PbS(100) (Fm-3m) covered by Ba3In2O6(001) (I4/mmm)
functional: r²SCAN+rVV10 with HSE06 band edges
valence band offset ΔE_v (positive if lower in PbS): -2.26 eV
conduction band offset ΔE_c (positive if lower in PbS): -0.592 eV

In3Sn4O12 (R3)
functional: r2SCAN meta-GGA
cell volume per atom: 12.3 Å³ per atom

Fe(110) (Im-3m) contact on SiO2(100) (P41212)
functional: r²SCAN+rVV10 with HSE06 band edges
remark: this method failed a lab check: a barrier's change between two metals on one substrate
electron injection barrier: 3.32 eV
hole injection barrier: 4.24 eV

β-tridymite silica
functional: DD-r²SCANH
bandgap difference (lowest direct − fundamental, DD-r2SCANH): 0.00 eV

BaWO4(001) (I41/a) covered by NaCl(100) (Fm-3m)
functional: r²SCAN+rVV10 with HSE06 band edges
valence band offset ΔE_v (positive if lower in BaWO4): 0.179 eV
conduction band offset ΔE_c (positive if lower in BaWO4): 0.649 eV

Ta3N5(001) (Cmcm)/MoO3(100) (Pnma) interface
functional: r²SCAN+rVV10
work of separation (WoS): 0.965 J m-2
shortest distance across the interface: 2.07 angstrom
interfacial dipole energy: -1.76 eV

MgZr3N (Pm-3m)
functional: r2SCAN meta-GGA
energy released on reaction with solid magnesium: 0.00 eV per Mg atom
first-stage gravimetric Mg uptake capacity: 0.0 %

Cmce BaB2Se6(001) on P63/mmc MoTe2(0001)
functional: r²SCAN+rVV10
work of separation (WoS): 0.270 J m-2
shortest distance across the interface: 3.57 angstrom
interfacial dipole energy: -0.0258 eV

HfSiS(001) (P4/nmm)/KH(100) (Fm-3m) interface
functional: r²SCAN+rVV10
shortest distance across the interface: 3.40 angstrom
interfacial dipole energy: 0.902 eV

Ir(111) (Fm-3m)/NiSi3P4(102) (I-42m) interface
functional: r²SCAN+rVV10
shortest distance across the interface: 2.28 angstrom
interfacial dipole energy: 0.624 eV

KLaS2(10-14) (R-3m)/As2Te3(001) (C2/m) interface
functional: r²SCAN+rVV10
work of separation (WoS): 0.338 J m-2
shortest distance across the interface: 2.37 angstrom
interfacial dipole energy: -0.712 eV

LuB3 (Cmmm)
functional: r2SCAN meta-GGA
cell volume per atom: 9.9 Å³ per atom

ZnO/Mg0.125Cd0.0625Zn0.8125O on ZnO(0001)
functional: HSE06 + spin-orbit coupling
remark: this method failed a lab check: barrier for holes
valence band offset ΔE_v (positive if lower in Mg0.125Cd0.0625Zn0.8125O): 0.0617 eV

KMgF3(110) (Pm-3m)/MgAl2O4(110) (Fd-3m) interface, lattice match 2
functional: r²SCAN+rVV10
work of separation (WoS): 2.13 J m-2
shortest distance across the interface: 1.91 angstrom
interfacial dipole energy: -0.263 eV

ZnS(110) (F-43m)/KHoS2(10-11) (R-3m) interface
functional: r²SCAN+rVV10
work of separation (WoS): 0.287 J m-2
shortest distance across the interface: 2.40 angstrom
interfacial dipole energy: 1.66 eV

BeLa on amorphous SiO2
functional: r2SCAN meta-GGA
remark: a learned potential made the glass
effective work function (EWF): 3.30 eV
workfunction of the detached gate metal: 2.65 eV
ideal work of separation with unrelaxed surfaces: 2.92 J m-2

amorphous SiO2/HfO2 with an oxide layer of 75% Al and 25% Ta
functional: r2SCAN meta-GGA
remark: a learned potential made the glass
additional thickness: 2.30 angstrom
ΔE per cation vs. crystalline oxide: 0.328 eV

P63/mmc MnTe(0001) on P63/mmc MoS2(0001)
functional: r²SCAN+rVV10 with HSE06 band edges
valence band offset ΔE_v (positive if lower in MoS2): 0.0780 eV
conduction band offset ΔE_c (positive if lower in MoS2): -0.303 eV

ZnCdSe (Zn fraction 0.5)–CdMgS (Cd fraction 0.5625) heterointerface on a (001) Zn0.625Cd0.375Se substrate
functional: HSE06 + spin-orbit coupling
conduction band offset ΔE_c (positive if lower in Zn0.5Cd0.5Se): 0.271 eV
valence band offset ΔE_v (positive if lower in Cd0.5625Mg0.4375S): 0.931 eV
calculated bandgap of Zn0.5Cd0.5Se: 1.74 eV
calculated bandgap of Cd0.5625Mg0.4375S: 2.95 eV

Cu2O(110) (Pn-3m)/La2Zr2O7(110) (Fd-3m) interface
functional: r²SCAN+rVV10
work of separation (WoS): 1.32 J m-2
shortest distance across the interface: 1.80 angstrom
interfacial dipole energy: 1.43 eV

HoN(100) (Fm-3m) covered by Ar(100) (Fm-3m)
functional: r²SCAN+rVV10 with HSE06 band edges
remark: 4f levels left out
valence band offset ΔE_v (positive if lower in HoN): -7.68 eV
conduction band offset ΔE_c (positive if lower in HoN): 1.91 eV

RuGa2(001) (Fddd) covered by SrCl2(111) (Fm-3m), lattice match 2
functional: r²SCAN+rVV10 with HSE06 band edges
valence band offset ΔE_v (positive if lower in RuGa2): -4.56 eV
conduction band offset ΔE_c (positive if lower in RuGa2): 1.49 eV

Pd(001) on YPO4(100) (zircon structure)
functional: r²SCAN+rVV10
interface distance d_int: 1.88 angstrom

Hf3Te2(001) (I4/mmm)/NaBr(100) (Fm-3m) interface
functional: r²SCAN+rVV10
shortest distance across the interface: 3.57 angstrom
interfacial dipole energy: -0.126 eV